DFT results

r2SCAN on HSE06 geometries run on monoclinic HfO2 [P2_1/c], lutetium at the hafnium position neighboring carbon at the oxygen position, charge 0, spin 1/2, on the O site with 3 Hf at a mean 2.08 Å, about C1 symmetry, nucleus: O with 3 Hf at 2.04 to 2.13 Å, 2.72 Å from the atom with the most spin (remark: the sign means little, as η is near 1) finished: nuclear quadrupole coupling constant of ¹⁷O = -0.61 MHz